* Hg3Zn5S8 [Pm, monoclinic], neutral Hg monovacancy (site 3 of 3), 32-atom cell: r²SCAN mean outward shift of the defect site's first shell of neighbours -0.113 Å, largest shift of a host atom 0.236 Å
* RhPd12Ag3 [P4/mmm], neutral Pd vacancy (site 4 of 5), 32-atom cell: r²SCAN mean outward shift of the defect site's first shell of neighbours -0.040 Å, largest shift of a host atom 0.105 Å
* WMo3Se6Te2 [Pm, monoclinic], neutral W antisite on the Te site (next to 2 Mo and 1 W), 24-atom cell: r2SCAN+rVV10 mean outward shift of the defect site's first shell of neighbours -0.174 Å, largest shift of a host atom 0.176 Å
* Mg3Pd4Al [I4/mmm, tetragonal], neutral Pd antisite on the Mg site (14-fold site), 32-atom cell: r²SCAN (remark: doubtful: a label or description may not fit the structure that was computed) mean outward shift of the defect site's first shell of neighbours 0.002 Å
* HgZn4S3Se2 [Imm2], neutral Se-on-S antisite (site 3 of 3), 30-atom cell: r²SCAN mean outward shift of the defect site's first shell of neighbours 0.085 Å, largest shift of a host atom 0.091 Å
* RbNaMg2Bi2 [P4mm, tetragonal], neutral Mg monovacancy, 24-atom cell: r²SCAN mean outward shift of the defect site's first shell of neighbours -0.027 Å, largest shift of a host atom 0.380 Å
* Sr2PdNi3Sn4 [P-4m2, tetragonal], neutral Sn monovacancy (site 2 of 3), 30-atom cell: r²SCAN mean outward shift of the defect site's first shell of neighbours 0.100 Å, largest shift of a host atom 0.136 Å
* In4AlAs4Sb [I-4m2, tetragonal], neutral Al antisite on the As site (next to 4 In), 30-atom cell: r²SCAN mean outward shift of the defect site's first shell of neighbours 0.004 Å, largest shift of a host atom 0.078 Å
* Sc3Ru2Pt [P-3m1, trigonal], neutral Ru antisite on the Sc site (next to 4 Pt and 4 Ru), 36-atom cell: r²SCAN mean outward shift of the defect site's first shell of neighbours -0.038 Å, largest shift of a host atom 0.097 Å
* Co3Sn7 [Im-3m, cubic], neutral Sn monovacancy (4-fold site), 40-atom cell: r²SCAN mean outward shift of the defect site's first shell of neighbours 0.162 Å, largest shift of a host atom 0.226 Å
* Tl2ZnI4 [P21], neutral Zn vacancy, 28-atom cell: r²SCAN mean outward shift of the defect site's first shell of neighbours -0.194 Å, largest shift of a host atom 1.012 Å
* Ba4PtPdBr2 [P2/m, monoclinic], neutral Pd antisite on the Br site (site 2 of 2), 32-atom cell: r²SCAN mean outward shift of the defect site's first shell of neighbours -0.189 Å, largest shift of a host atom 0.220 Å
* In2Al2AsSb3 [Pm], neutral In vacancy (next to 4 Sb), 32-atom cell: r²SCAN mean outward shift of the defect site's first shell of neighbours -0.386 Å, largest shift of a host atom 0.516 Å
* YCuAs2 [C2/m], neutral Cu-on-Y antisite, 32-atom cell: r²SCAN mean outward shift of the defect site's first shell of neighbours -0.008 Å, largest shift of a host atom 0.164 Å
* TaNbMoAl9 [Cm, monoclinic], neutral Nb antisite on the Al site (next to 8 Al, 2 Mo and 2 Ta), 36-atom cell: r²SCAN mean outward shift of the defect site's first shell of neighbours 0.026 Å, largest shift of a host atom 0.153 Å
* K2PdSe2 [Immm, orthorhombic], neutral Se monovacancy, 35-atom cell: HSE mean outward shift of the defect site's first shell of neighbours -0.010 Å, largest shift of a host atom 0.101 Å
* Ti8Ru3Pd [P4/mmm, tetragonal], neutral Ti monovacancy (site 3 of 4), 48-atom cell: r²SCAN mean outward shift of the defect site's first shell of neighbours -0.010 Å, largest shift of a host atom 0.112 Å
* Cd2Sn3ZnO6 [Cm, monoclinic], neutral Cd monovacancy (4-fold site), 24-atom cell: r2SCAN+D3(BJ) mean outward shift of the defect site's first shell of neighbours 0.236 Å, largest shift of a host atom 0.648 Å
* RuNiCuAl3 [P3m1], neutral Ni-on-Ru antisite, 36-atom cell: r²SCAN mean outward shift of the defect site's first shell of neighbours -0.013 Å, largest shift of a host atom 0.044 Å
* PtPdNi2 [P4/mmm, tetragonal], neutral Ni monovacancy, 32-atom cell: GGA-PBEsol mean outward shift of the defect site's first shell of neighbours -0.019 Å, largest shift of a host atom 0.067 Å
* Mg5Pt6Ni [Immm, orthorhombic], neutral Mg monovacancy (site 3 of 3), 36-atom cell: r²SCAN mean outward shift of the defect site's first shell of neighbours -0.039 Å, largest shift of a host atom 0.174 Å
* La2HfRh4Ge3 [P-4m2], neutral Rh vacancy (site 2 of 3), 30-atom cell: r²SCAN mean outward shift of the defect site's first shell of neighbours -0.089 Å, largest shift of a host atom 0.109 Å
* MgSc2ZrO [P4/mmm, tetragonal], neutral Zr monovacancy, 40-atom cell: r²SCAN mean outward shift of the defect site's first shell of neighbours 0.014 Å, largest shift of a host atom 0.042 Å
* Cs2TeCl4I2 [I4/mmm, tetragonal], neutral I antisite on the Te site, 36-atom cell: HSE mean outward shift of the defect site's first shell of neighbours -0.050 Å, largest shift of a host atom 0.365 Å